Simulation summary

Formula & Space group & Functional & Remark & Net magnetic moment [μB per atom] \\
\hline
Cs$_3$BaF$_5$ & I4/mcm & r2SCAN & - & 0.00 \\
Cs$_2$HgTe$_2$ & Ibam & PBE & - & 0.00 \\
lead selenohypodiphosphate & P$\bar{3}$1c & r2SCAN+rVV10 & - & 0.00 \\
Y$_7$CoI$_{12}$ & R$\bar{3}$ & r2SCAN+U+rVV10 & the magnetic order is undecided & 0.00 \\
Zr$_3$Ti$_2$Sn$_3$C & P6$_3$/mcm & PBEsol & - & 0.00 \\
Ca2LaF7 & Imm2 & r2SCAN & - & 0.00 \\
LuPaO$_4$ & R$\bar{3}$m & r2SCAN & - & 0.00 \\
SrCoScO5 & C2/c & r2SCAN+U & - & 0.50 \\